Calculations on GeCSi6 (Pm) with PET-OMAD-S (machine-learned potential) yield an energy relative to the composition-weighted average of GeSi3 and CSi3 in their P2/m forms of 16.70 meV per atom.